Calculated properties

Q: What does HSE06 + one-dimensional multiphonon theory give for a Be–vacancy defect pair (Be_Ga–V_Ga) in cubic GaAs (total magnetic moment 3 μB for q = -1 and 2 μB for q = -2, metastable configuration at q = -1) (remark: the spin is unsure; the pair isn't bound at some charges; from an extrapolated curve; such values missed their lab check badly, and real capture can be far faster)?
A: The hole capture cross section by direct multiphonon emission at 150 K for the defect in charge state -2 is 1e-14 cm².

Q: What does r²SCAN on HSE06 geometries give for a Zr–vacancy defect pair (Zr_Al–V_N) in 2H-AlN (charge +1, spin 1/2, about Cs symmetry, nucleus: Al with 4 N at 1.88 to 1.96 Å, 4.75 Å from the atom with the most spin)?
A: The aluminum-27 nuclear quadrupole coupling eQV_zz/h is 6.30 MHz and the Voronoi spin population of the atom is 0.006 electrons.

Q: What does r²SCAN+rVV10 give for a single Hf adatom on Si(100)-(2×1), with one Cl on each dimer atom (remark: the adatom is only metastable, as it can enter the surface; the adatom is metastable, as it's lower once it enters or rearranges the surface; it lies within the top layers, so is no ordinary adatom)?
A: The shortest distance to an Cl atom at the most stable adsorption site is 2.60 angstrom, the vertical distance above the outermost atom of the clean surface, at the minimum-energy site is -2.12 angstrom, the Bader charge at the most stable site is 1.46 e and the magnitude of the adatom's Hirshfeld magnetic moment (spin only) at the lowest-energy site is 0.66 Bohr magnetons.

Q: What does r2SCAN give for a Zn atom (bonded to 4 O; 3.62 Å from the defect) at two interstitial H from a split H2 (charge 0; as one H on metal and a hydroxyl; the metals nearest to either H are Zn at 1.6 Å, In at 2.7 Å, In at 2.8 Å, Zn at 2.8 Å and In at 3.1 Å) in amorphous mixed oxide of indium, gallium and zinc in the atomic proportions 2:1:2 (remark: not checked against measurements; a learned potential made the glass; with the core hole its sign may differ)?
A: The ΔE_B(Zn 1s, initial state) with respect to the pristine-film Zn average is -0.14 eV and the initial-state contribution to the Zn 1s binding energy shift, referenced to the same atom with no defect present is -0.11 eV.

Task: estimate the rev-vdW-DF2 result for an ordered monolayer of the phosphonic acid C6H2F5O3P (R-PO(OH)2 → RPO3H* + H*, R = pentafluorophenyl, H* on a surface anion) on pristine m-HfO₂(001) (molecules packed at 3.79 per nm², 2 to a cell) (remark: this kind of calculation missed its lab check; such changes were mostly too negative; the surface may rebuild to a lower form; protons moved, so the layer isn't quite the equation's product; includes a rearrangement of the surface).
Answer: ΔΦ (vacuum level shift, no band bending) -0.54 eV

Q: What does r²SCAN+rVV10 give for β-phase Si₃N₄(0001) with 6.0 OH and 6.0 NH per nm² and 1.3 HCl per nm² adsorbed on it (surface area of 1.50 nm² per cell) (remark: a rebuilt layer, which a real surface needn't reach; the starting surface has a lower form)?
A: The broken backbonds per supercell is 2.

Q: What does LAK ΔSCF on r²SCAN geometries give for the O atom (of those within 4 Å) whose 1s level changes most at an O vacancy holding one H (charge +1) in amorphous mixed oxide of indium, gallium and zinc in the atomic proportions 1:1:2 (remark: not checked against measurements; a learned potential made the glass; some sites include a lasting rearrangement of the glass)?
A: The 1-standard-deviation spread of the O 1s XPS chemical shift over 24 sites is 0.50 eV.

Q: What does r2SCAN give for cleavage fracture on (100) planes in NaCl (Fm3̄m) (sodium and chlorine in the top layer of each fracture surface, split between planes spaced 2.80 Å apart)?
A: The decohesion energy without relaxation at a separation of 0.39 Å beyond the equilibrium interplanar spacing is 0.091 J/m².